DFT results

When K2Be2F7 (C2/m) is calculated with r2SCAN, the magnetization M is 0.09 μ_B/atom.